- InGaZnO4 quenched into the amorphous state at 270 K ps⁻¹, O atom (bonded to 1 In and 2 Ga; 2.61 Å from the defect) at an O vacancy holding one H (charge -1; as H on metal; the missing O was bonded to 2 In and 2 Zn; nearest metals Zn at 1.7 Å, Zn at 1.9 Å, In at 2.7 Å, In at 2.7 Å and Ga at 3.2 Å): r2SCAN (remark: such values missed their lab check; a learned potential made the glass; metals trap two of the electrons, and in HSE06 such forms are almost never as stable as charge +1; includes a lasting rearrangement of the glass) oxygen-17 quadrupolar coupling C_Q 4.70 MHz, quadrupolar asymmetry parameter ηQ 0.22